Simulation summary

Compound; Functional; Shortest Ta-C bond in the coordination sphere of the central atom [Å]; Maximum Ta-C distance between the central atom and its ligands [Å]; Shortest Ta-Cl bond in the coordination sphere of the central atom [Å]; Maximum Ta-Cl distance between the central atom and its ligands [Å]; IAO net atomic charge on the central tantalum atom [e]; Bader charge of the central Ta atom [e]
gaseous Ta(allyl)Cl4; PBE0-D3(BJ); 2.206; 2.765; 2.271; 2.326; 1.34; 2.52